Calculated properties

formula, symmetry, system, method, remark, result
W2Mo2S7Se, Pm, -1.5% isotropic strain within the (001) plane, PBE+D3(BJ), -, "computed direct gap Eg,dir 1.321 eV"
Cd6Zn2S3Se5, R3m, -, r2SCAN+SOC, doubtful, N(E) within ~0.4 eV of EF 0.088 states/eV per atom